CuCd2InS4 [I-42m], (100) surface, 5.6 Å film by DFT (r2SCAN) => calculated lowest direct band-gap energy E_dir 1.593 eV
Au₂Zn₂In [P4/mbm, #127], (100)-oriented surface, 11.7 Å thick film by hybrid DFT (HSE06) (remark: doubtful: it includes the strain energy of another functional's geometry) => surface energy γ 0.75 J/m^2
VIn3O6 [R3] by hybrid DFT (HSE06) => calculated energy gap 1.82 eV
VCr2 [I4/mmm], (001) surface, 8.6 Å film by PET-OMat-S (machine-learned potential) => surface energy γ 3.45 J/m^2
B₅As₃Sb₂ [C2, #5], (100)-oriented surface, 11.7 Å thick film by HISS (remark: doubtful: it includes the strain energy of another functional's geometry) => surface energy γ 1.99 J/m^2
LiAg₂SbSe₄ [I-4, #82], silver-site zinc (site 2 of 2), 1 out of 8 by DFT (r2SCAN) => unit-cell edge length a 5.978 Å, lattice parameter c 11.88 Å, average nearest-neighbor distance at the 4-coordinate dopant site 2.474 Å, volume change per atom -0.527 %
VMo₃ [Immm, #71], (010)-oriented surface, 8.7 Å thick film by N12 => work function Φ 4.26 eV
MgNi2In [P4/mmm], Li substituting for Mg, 1 in 8 by SevenNet-0 (machine-learned potential) => substitutional energy 0.28 eV
Ta₂RuPdSn₂ [I-42d, #122] by MACE-MPA-0 (machine-learned potential) => E_f -0.14 eV per atom
Al₃B₃P₄As₂ [Cm, #8], aluminum-site cadmium (site 1 of 3), 1 out of 6 by DFT (r2SCAN) => substitutional energy 1.63 eV
YZn₂Ga₂ [I4/mmm, #139], (100)-oriented surface, 8.1 Å thick film by hybrid DFT (HSE06) => work function Φ 4.16 eV
MgZnGa₄O₈ [R3m, #160], neutral oxygen self-interstitial, vs. pure elements, 28 atoms/cell by r2SCAN+rVV10 => energy of formation 2.48 eV